According to r2SCAN-D4/SMD//B3LYP-D4, the Si-N cleavage reaction in silicon nitride wet etching by aqueous H2F3⁻ (model cluster Si(NH2)2F-NHSiH3) (associative pathway, 3 additional explicit waters, etchant concentration 1 mol/L) (remark: this method missed its lab check; the change with temperature is unreliable; probably overstates the barrier, as another protonated group would leave first; ωB97M-V's Si-N barriers are far below those from measured etch rates) has a log10(k_Eyring/s⁻¹) per bond at 80 °C with 1 mol/L etchant of 6.7.